First-principles data

formula & symmetry & theory & remark & result \\
\hline
cesium terbium copper selenide CsTb$_2$CuSe$_4$ & Cmcm, no. 63 & derived from DFT (r2SCAN) & 4f levels left out & band gap of the r2SCAN starting point for G0W0 1.13 eV \\
Sc$_4$Fe$_3$Ga$_{16}$ intermetallic & P4/mmm, no. 123 & r²SCAN & - & formation enthalpy -0.39 eV/atom \\